{"formula": "Ba2O7Ra2", "sg": "P4/nmm", "xc": "hybrid DFT (HSE06)", "average volume per atom [Å³ per atom]": 18.5}
{"formula": "KScSe2 (potassium scandium selenide)", "sg": "R-3m", "case": "neutral vacant Sc site (Va_{Sc}), at the Sc-rich extreme", "xc": "DFT (r2SCAN)", "formation energy [eV]": 8.31}
{"formula": "intermetallic HfAu8", "sg": "P-31m", "xc": "revTPSS", "average volume per atom [Å³ per atom]": 17.3}
{"formula": "Ba2N6O6Sr2W3Zr", "sg": "R-3m", "xc": "r²SCAN+rVV10", "theoretical VBM–CBM gap [eV]": 0.00}
{"formula": "O12Rb2Ta2TeW", "sg": "C2/m", "case": "neutral vacant O site (Va_{O}), at the O-rich extreme", "xc": "hybrid DFT (HSE06)", "formation energy [eV]": 2.38}
{"formula": "AuVO4 (gold vanadium oxide)", "sg": "P4/n", "xc": "DFT (r2SCAN)", "bulk modulus B [GPa]": 19}
{"formula": "LiGeSi2As3", "sg": "C2/m", "xc": "r²SCAN+rVV10", "average volume per atom [Å³ per atom]": 22.7}
{"formula": "intermetallic ZrHgCd", "sg": "Pnma", "xc": "DFT (r2SCAN)", "shear modulus μ [GPa]": 35, "E-modulus [GPa]": 94}
{"formula": "CdCu2Ge3S8", "sg": "C2", "xc": "DFT (r2SCAN)", "average volume per atom [Å³ per atom]": 21.4}
{"formula": "As4Ba3GeMg", "sg": "C2", "xc": "HSEsol", "theoretical VBM–CBM gap [eV]": 1.16}
{"formula": "Cs2H (cesium hydride)", "sg": "P-3m1", "xc": "r²SCAN+rVV10", "average volume per atom [Å³ per atom]": 52.3}
{"formula": "CaO6SnTe", "sg": "P312", "xc": "DFT (r2SCAN)", "enthalpy of formation [eV/atom]": -1.95}
{"formula": "Cs15LiPd8I16Cl32", "sg": "C2", "xc": "HSEsol", "theoretical VBM–CBM gap [eV]": 1.91}
{"formula": "Ge2O6Pt", "sg": "P21/c", "xc": "DFT (r2SCAN)", "shear modulus μ [GPa]": 128, "E-modulus [GPa]": 326}
{"formula": "LiSrAs (lithium strontium arsenide)", "sg": "P-6m2", "xc": "hybrid DFT (HSE06)", "theoretical VBM–CBM gap [eV]": 1.26}
{"formula": "NaIn2O4 (sodium indium oxide)", "sg": "Fd-3m", "xc": "DFT (r2SCAN)", "maximum magnetic moment on an individual atom [μB]": 0.25, "μ_0M_s [T]": 0.12, "magnitude of the spin polarisation of the Fermi-level density of states [%]": 100, "energy advantage of parallel spin alignment over the best alternative arrangement [meV per magnetic atom]": 9}